{"compound": "Hf2Ge2PI", "space_group": "P4mm, No. 99", "method": "PET-OMat-S (machine-learned potential)", "G_VRH [GPa]": 46.75, "Young's modulus (Voigt–Reuss–Hill average) [GPa]": 117.7, "second-order elastic constant C11 [GPa]": 180.0, "second-order elastic constant C12 [GPa]": 61.87, "second-order elastic constant C13 [GPa]": 66.07, "second-order elastic constant C33 [GPa]": 72.47}
{"compound": "Mo4S4Se3Te", "space_group": "P3m1", "system": "+2.25% biaxial strain in the (0001) plane", "method": "LDA (VWN)", "calculated E_gap [eV]": 0.00}
{"compound": "V4CN3", "space_group": "Pm-3m, No. 221", "system": "at 7.5 GPa", "method": "RPBE", "Voigt-Reuss-Hill Poisson ratio ν_VRH": 0.264, "polycrystalline P-wave velocity [km s⁻¹]": 9.733, "transverse sound velocity vt of the polycrystalline aggregate [km s⁻¹]": 5.512, "θD from the mean sound velocity [K]": 885.0}
{"compound": "HgSnSb2Te5", "space_group": "P3m1, No. 156", "system": "on the lattice of HgGeSb2Te5", "method": "HSE06", "calculated E_gap [eV]": 0.00}